First-principles data

PBE0-D3(BJ)//ωB97X-D3(BJ) predicts that the gas-phase ligand exchange Rh(Me-amd)(CO)2 + SiH2Cl2 → RhCl(CO)2 + SiH2ClN(C(CH3)(NCH3))(CH3) (Me-amd: N,N'-dimethylacetamidinate) (remark: not checked against measurements; the saddle lies below the separated products; a lower saddle may exist) has an activation enthalpy at 298 K (from separated reactants, singlet path) of 20.9 kJ/mol.
RPBE//rev-vdW-DF2 predicts that the reaction HCOOH* → CHOH* + O* on Ru(10-15) precovered with 8.9 CO per nm² (1.35 nm² cell) (remark: the layer rearranges into a higher form than its reference, and a lower one may exist; the barrier may be too high, as the path starts above the reactants' lowest state; the search may have missed a lower arrangement of the layer) has a reverse activation barrier from the separately adsorbed products of 0.97 eV.
ωB97M(2) with measured sublimation enthalpies and rev-vdW-DF2's formation energy of the solid gives the deposition of NiSi$_2$(s) from Ni(PF$_3$)$_4$(g) and 2 SiH$_3$N(CH$_3$)$_2$(g), releasing 2 HN(CH$_3$)$_2$(g), 4 PF$_3$(g) and 2 H$_2$(g) (remark: the same calculation in ωB97M-V missed its lab check) a reaction enthalpy at 298 K of 3.00 eV.
r²SCAN predicts that B migration by the interstitial mechanism in zinc-blende CdTe in F-43m (path: the lowest for long-range travel, charge +3) (remark: not checked against measurements) has a migration barrier at a hydrostatic volume change of -1.5% of 0.974 eV, a migration barrier at a hydrostatic volume change of +1.5% of 1.125 eV, a migration barrier at -2% biaxial strain in the (001) plane in the most favourable orientation of 0.983 eV, a migration barrier at +2% biaxial strain in the (001) plane in the most favourable orientation of 1.100 eV, a migration barrier at -1% strain under uniaxial stress along [110] in the most favourable orientation of 1.016 eV and a migration barrier at +1% strain under uniaxial stress along [110] in the most favourable orientation of 1.044 eV.